| Crystal | Case | Method | Remark | Result |
|---|---|---|---|---|
| non-crystalline In-Ga oxide of metal composition In:Ga = 2:1 | O atom (neighbours Ga at 1.90 Å (which has 5 O), In at 2.13 Å (5 O), In at 2.23 Å (6 O), In at 2.52 Å (7 O)), quenched, defect-free, sample ID 7, 1 eV broadening applied, energy calibrant: measured ZnO peak | r2SCAN with a full core hole | not checked against measurements; a learned potential made the glass | σ_peak (O K-edge absorption, 1st of 3 peaks) 1.03 Mb; cross section at the 2nd of 3 maxima in the O K-edge NEXAFS 0.74 Mb; absolute height of the 3rd of 3 oxygen K-edge absorption peaks 0.43 Mb |
| hydroxylated (101) face of α-cristobalite SiO₂ with 4.9 OH nm⁻² present as single silanols | band of the rock of CH3 bonded to Si (mixed with the antisymmetric Si-C stretch of CH3 bonded to Si; the 3rd highest in wavenumber of 3 such; 2 modes per cell) at the reacting site before the step O-SiMe3* + AlMe3 → O-AlMe2* + SiMe4 (earlier: SiMe3(NMe2) binds at O-H and loses NMe2 as HNMe2), cell area 1.6 nm² | r2SCAN+rVV10 | not checked against measurements; less sure, as it couples to atoms that were held | per-cell infrared absorption intensity for light polarized normal to the surface 0.1 km/mol |